| formula | space group | case | method | remark | shortest distance from W to its first shell of neighbours [Å] | longest distance from W to its first shell of neighbours [Å] |
|---|---|---|---|---|---|---|
| MoW3O12 | Pm | +1.6% biaxial strain in the (001) plane, other dimensions held | HSE06 hybrid DFT | doubtful: two programs disagree under PBEsol | 1.737 | 2.254 |
| monoclinic WTa2O8 | Cm | biaxial ε_∥ = +1.5%, (001) plane | DFT (PBEsol) | doubtful | 1.779 | 2.079 |